h-BN-like bulk AlN (layers kept flat) with 6.25% of the cations replaced by Be and 2.08% of the N atoms removed for charge compensation (stress-free, one quasi-random Al45Be3N47 cell) was studied in r2SCAN+rVV10 (remark: not checked against measurements), where its energy relative to the wurtzite phase equals 182.8 meV per formula unit.

layered hexagonal (held flat) Al0.83Sc0.17N with Lu on 12.5% of the cation sites (stress-free, one quasi-random Al34Sc8Lu6N48 cell) was studied in r2SCAN+rVV10 (remark: not checked against measurements), where its energy relative to the wurtzite phase equals 123.4 meV per formula unit.

Within DFT-PBEsol, zinc blende Ga0.75Sc0.25N doped with 4.17% La on the cation sites (stress-free, one quasi-random Ga34Sc12La2N48 cell) (remark: not checked against measurements) is found to have an energy relative to the wurtzite phase of 59.1 meV per formula unit.

Within DFT-PBEsol, zinc blende Al0.83Sc0.17N with Gd on 8.33% of the cation sites (stress-free, one quasi-random Al36Sc8Gd4N48 cell) (remark: not checked against measurements) is found to have an energy relative to the wurtzite phase of 80.0 meV per formula unit.